Computed values

| Compound | Symmetry | experiment | Functional | Remark | Longitudinal speed of sound in a polycrystal [km/s] | Transverse speed of sound in a polycrystal [km/s] | Elastic Debye temperature [K] |
|---|---|---|---|---|---|---|---|
| Al5As3PSb | Cm | - | r2SCAN | - | 6.037 | 3.466 | 399.9 |
| Ga$_{2}$Nb$_{5}$TaN$_{2}$ | Amm2 | - | PBEsol | - | 6.177 | 3.298 | 452.8 |
| PdPt$_{2}$Ca$_{2}$Sr$_{2}$ | R3m | - | HSE06 | - | 3.316 | 1.767 | 196.6 |
| Fe5Ni7 | C2/m | - | PBEsol | - | 6.184 | 3.249 | 490.2 |
| Ga$_{3}$AlHg$_{2}$Se$_{4}$ | Cm | - | PBEsol | - | 2.350 | 1.282 | 142.8 |
| AlCuRhHf | F$\bar{4}$3m | - | MACE-MPA-0 (machine-learned potential) | - | 4.436 | 1.803 | 244.3 |
| GaAl$_{3}$Au$_{4}$Zr$_{4}$ | P$\bar{4}$3m | - | PBEsol | - | 4.790 | 2.517 | 307.1 |
| Ga$_{7}$AlIn$_{4}$P$_{6}$As$_{6}$ | P1 | - | PET-OMAD-S+D3(BJ) (machine-learned potential) | - | 4.851 | 2.615 | 308.2 |
| Ir$_{3}$Co$_{3}$Cr$_{2}$ | Fmmm | - | r2SCAN | doubtful | 5.497 | 3.200 | 452.2 |
| cubic calcium metagermanate perovskite | Pm$\bar{3}$m | CaGeO3 (cubic): transverse speed of sound 4.59 km/s (polycrystal, sample density 4.87 g/cm3); CaGeO3 (perovskite, Pnma): longitudinal speed of sound 8.15 km/s (isotropic aggregate) | r2SCAN | - | 8.688 | 5.151 | 778.0 |
| BeMn$_{5}$Te$_{6}$ | Cm | - | PBEsol | not the ground state | 3.251 | 1.547 | 168.9 |
| ordered AlAs$_{0.4}$Sb$_{0.6}$ | Cm | - | PBEsol | - | 5.027 | 2.817 | 313.2 |
| MoV$_{3}$Ta$_{8}$ | I4mm | - | PBEsol | - | 4.510 | 2.101 | 277.6 |
| PdCrAs | Pnma | - | PBEsol | - | 4.963 | 2.322 | 316.9 |
| Al3GaS2Se4 | P1 | - | PBEsol | doubtful: it relaxed to a cell whose proportions differ from the given one's by over 8% | 3.972 | 2.341 | 269.1 |
| zinc-blende indium phosphide | - | longitudinal speed of sound 5.13 km/s (zincblende, 300 K), transverse speed of sound 3.1 km/s, Debye temperature 420 K (cubic, 300 K) | LDA | - | 4.895 | 2.646 | 301.1 |